Sc4Tl3InSe8 (space group R-3m)
functional: LDA
remark: doubtful: it includes the strain energy of another functional's geometry
E_form: -1.29 eV/atom

Pd2Ge2SeS (space group P2_1)
functional: LDA
remark: doubtful: it includes the strain energy of another functional's geometry
E_form: -0.53 eV/atom

Ru3Al2B2 (space group Cmmm)
functional: vdW-DF3-opt2
remark: doubtful: it includes the strain energy of another functional's geometry
E_form: -0.45 eV/atom

FeIr5In4 (space group P4/mmm)
functional: MACE-MPA-0 (machine-learned potential)
E_form: -0.02 eV/atom

Ba2MnSi3 (space group Fmmm)
functional: PBEsol
E_form: -0.28 eV/atom

Fe6AlIn3Si6 (space group P1)
functional: PBEsol
E_form: -0.29 eV/atom

Ti6Al2O (space group P-3m1)
functional: SevenNet-0 (machine-learned potential)
E_form: -0.83 eV/atom

VNbO4 (space group P2/c)
functional: HSE06
E_form: -2.79 eV/atom

Bi3Sb3S2Te7 (space group P1), two-dimensional crystal, layer count 1
functional: r2SCAN+D4
remark: doubtful: it includes the strain energy of another functional's geometry
E_form: -0.16 eV/atom

Sc2InGa4AlAs8 (space group Pm)
functional: HSE06
E_form: -0.57 eV/atom

Ti2V3Si4 (space group P2_1/c)
functional: TM
remark: doubtful: it includes the strain energy of another functional's geometry
E_form: -0.85 eV/atom

Hf3Zr6Ti3Fe2Se4 (space group P31m)
functional: HSE06
remark: doubtful: it includes the strain energy of another functional's geometry
E_form: -0.51 eV/atom

Sr2SnO4 (space group P42/ncm)
functional: LDA
remark: doubtful: it includes the strain energy of another functional's geometry
E_form: -2.81 eV/atom

FeCo4Pd3B8 (space group P1)
functional: PBEsol
E_form: -0.24 eV/atom

Sn2Si3GeSe12 (space group P1)
functional: HSE06
E_form: -0.39 eV/atom

Si3Ge2Sn (space group Cm)
functional: HSE06
E_form: 0.07 eV/atom

RhAsS (space group P2_13)
functional: HSE06
E_form: -0.86 eV/atom

La2FeMoCu2Al10 (space group C2)
functional: SevenNet-l3i5 (machine-learned potential)
E_form: -0.38 eV/atom

Cu3Ge (space group P6_3/mmc)
functional: HSE06
E_form: -0.03 eV/atom

Au3Sn2Sb (space group C2/c)
functional: PBEsol
E_form: -0.10 eV/atom

Ca4Ir4RuAu3 (space group P2/m)
functional: PBEsol
E_form: -0.39 eV/atom

Ti4NiAl7 (space group Immm)
functional: MACE-MPA-0 (machine-learned potential)
E_form: -0.45 eV/atom

K2CuAgHf2S6 (space group Amm2)
functional: MS-PBEl
remark: doubtful: it includes the strain energy of another functional's geometry
E_form: -1.19 eV/atom

Ba2SiGeTe6 (space group P1)
functional: PBEsol
E_form: -0.69 eV/atom